Computed values

| Compound | Space group | Case | Theory | Remark | Result |
|---|---|---|---|---|---|
| 4H-silicon carbide | - | gallium substituting for silicon complexed with an oxygen interstitial defect, 4H, q = +1, Si site (4 × C at 1.88–1.89 Å) + C site (4 × Si at 1.88–1.90 Å) | DFT (r2SCAN) | - | Bader charge of one Si atom 3.0 Å from the defect center 2.79 e; average net Bader charge of 2 carbon atoms at a distance of 3.3 Å from the defect centre -2.75 e; average net Bader charge of 2 silicon atoms at a distance of 3.6 Å from the defect centre 2.78 e; average net Bader charge of 2 carbon atoms at a distance of 3.7 Å from the defect centre -2.78 e; Bader charge of one Si atom 3.9 Å from the defect center 2.75 e; average net Bader charge of 2 carbon atoms at a distance of 4.3 Å from the defect centre -2.71 e |
| gaseous Hf(NMe2)3(OAc) | - | name: (acetato)tris(dimethylamido)hafnium | G0W0@ωB97X-D3(BJ)//ωB97X-D3(BJ) | not checked against measurements | binding energy of occupied level 1 counted down from the HOMO, degenerate levels counted once 7.8 eV; binding energy of occupied level 2 counted down from the HOMO, degenerate levels counted once 8.3 eV; binding energy of occupied level 3 counted down from the HOMO, degenerate levels counted once 10.8 eV; binding energy of occupied level 4 counted down from the HOMO, degenerate levels counted once 11.1 eV; binding energy of occupied level 5 counted down from the HOMO, degenerate levels counted once 11.4 eV; binding energy of occupied level 6 counted down from the HOMO, degenerate levels counted once 11.4 eV |
| the gas-phase dissociation HfCl2(OMe)2 → HfCl(OMe)2 + Cl | - | - | CCSD(T)//ωB97X-D3(BJ) | not checked against measurements | bond dissociation energy at 0 K 5.32 eV |
| Al4Sb3As | P-43m | interstitial Ag, an ordered alloy | r²SCAN+rVV10 with HSE06 band edges | a lower state may be missing | highest stable charge state 1 e; lowest stable net charge 0.00 e |
| pristine Ru(0001) | - | band of the wag of H bonded to B and Ru (the lower in wavenumber of 2 such; one mode per cell) at the reacting site after the step BH3 → BH2* + H*, cell area 1.0 nm² | DFT (PBEsol) | such values missed their lab check in r2SCAN+rVV10; the product may have lower forms | harmonic vibrational frequency 492 cm⁻¹ |
| α-cristobalite SiO2(101) with 4.9 single silanols per nm² | - | reaction O-H* + ReF6 → O-ReF5* + HF (first ligand exchange), 1.63 nm² cell | transition-state theory on HSE06-D3(BJ)//r²SCAN+rVV10 with a ωB97M-V cluster correction | r2SCAN+rVV10 missed its lab check on barriers | log10 of the number of barrier crossings per second per free site from the gas at 1 Torr, 100 °C -3.4; log10 of the number of barrier crossings per second per free site from the gas at 1 Torr, 200 °C -2.8; log10 of the number of barrier crossings per second per free site from the gas at 1 Torr, 300 °C -2.3; log10 of the number of barrier crossings per second per free site from the gas at 1 Torr, 400 °C -2.0; common logarithm of the rate constant in s⁻¹ for the adsorbed reactant to cross the barrier at 100 °C 3.7; common logarithm of the rate constant in s⁻¹ for the adsorbed reactant to cross the barrier at 200 °C 5.2 |
| gaseous MoO2Cl(NH2) | - | name: amidochlorodioxomolybdenum | binary-encounter-Bethe (BEB) theory on G0W0 levels//ωB97X-D3(BJ) | not checked against measurements | total electron impact ionisation cross-section at 100 eV 13.1 Å²; total electron impact ionisation cross-section at 200 eV 10.9 Å²; total electron impact ionisation cross-section at 500 eV 6.62 Å²; total electron impact ionisation cross-section at 1000 eV 4.07 Å² |
| HfB2 | P6/mmm | Nb migration by the vacancy mechanism, on Hf's site, paired with a vacancy of Hf | DFT (r2SCAN) | this method missed its lab check; may not be converged with the cell's size | activation energy of diffusion at a fixed vacancy concentration 6.74 eV |
| WBr5 adsorbed on Si-terminated tetragonal WSi2(112) precovered with 6.4 Cl per nm² | - | 1.24 nm² cell | RPBE//rev-vdW-DF2 | the layer has a lower arrangement that the search missed; may include a further rebuilding of the surface; a rough estimate, and no saddle | molecular penetration barrier of the covering layer, gas-phase reference 2.70 eV |
| the gas-phase addition Mo((CH3)3CN)2Cl2 + H2O → Mo((CH3)3CNH)((CH3)3CN)(OH)Cl2 | - | - | transition-state theory with Eckart tunneling on ωB97M-V//ωB97X-D3(BJ) | not checked against measurements; may be far slower at low pressure | log₁₀ reaction probability per collision (100 °C, high-pressure limit) -11.2; log₁₀ reaction probability per collision (200 °C, high-pressure limit) -10.1; log₁₀ reaction probability per collision (300 °C, high-pressure limit) -9.2; log₁₀ reaction probability per collision (400 °C, high-pressure limit) -8.6 |
| bixbyite indium(III) oxide | Ia3̄ | lanthanum substituting for indium, C2 site of the In sublattice, net charge +2, ignoring scattering by free electrons and holes | HSE06 (partly with r²SCAN force constants) + T-matrix and Boltzmann transport | the same calculation in r2SCAN missed its lab check on dopants that give free carriers; the defect's scattering is probably a little low | critical defect concentration for a 10% drop in κL at room temperature 1.6e+19 cm⁻³; critical defect concentration for a 50% drop in κL at room temperature 2.8e+20 cm⁻³ |
| Si3N4 on the polar faces of Al0.25Ga0.75N | - | Si atom (bonded to 4 N at 1.68 to 1.85 Å; 2.4 Å from the defect's centre; 1.6 Å into the amorphous Si3N4 from the interface at the N face (000-1) of Al0.25Ga0.75N) at an N vacancy (charge +3; 0.8 Å into the Al0.25Ga0.75N from the interface at the N face (000-1) of Al0.25Ga0.75N) in a stack | HSE06 ΔSCF | atoms' shifts narrowly missed their lab check; one small model of the interface; the frozen core made Si's shifts 12% too large in test molecules | Si 2p core-level shift with respect to the mean binding energy in the interior of a-Si₃N₄ without the defect 1.71 eV |
| C-type yttria | - | oxygen self-interstitial, overall spin moment 1 μB when the defect charge is -1, 0 μB when it is -2 | DD-r²SCAN | one charge is never the lowest (negative U); such barriers missed their lab check, and real ones can be far lower | classical e⁻ capture barrier (CCD curve crossing, q_initial = -1) 0.97 eV; Marcus activation energy for electron capture by the defect in charge state -1 1.25 eV |
| amorphous In-Ga-Zn oxide (In:Ga:Zn = 5:1:3) | - | Ga atom (bonded to 4 O; 3.44 Å from the defect) at interstitial H (charge -1; as H on metal; nearest metals In at 2.0 Å, In at 2.0 Å, Zn at 2.6 Å, Zn at 3.0 Å and Ga at 3.2 Å) | DFT (r2SCAN) | such values missed their lab check; a learned potential made the glass; usually not the lowest form at this charge | ⁷¹Ga QCC (C_Q) -7.6 MHz; quadrupolar asymmetry parameter ηQ 0.26 |
| complex between the products GaFI₂ and HF of the gas-phase GaF₂I + HI protolysis | - | total electron spin 0 | ωB97M-V//ωB97X-D3(BJ) | not checked against measurements | relative enthalpy at 298 K (vs. separated reactants) -73.5 kJ/mol |
| w-aluminum nitride | - | boron substituting for aluminum complexed with a nitrogen self-interstitial, charge +1, spin 1, about Cs symmetry, nucleus: N with 1 N at 1.27 Å, 1 B at 1.62 Å and 1 Al at 2.02 Å, part of the defect and with the most spin | PBEsol on HSE06 geometries | the ground state is unsure; the sign means little, as η is near 1 | e²Qq/h (¹⁴N) 0.96 MHz |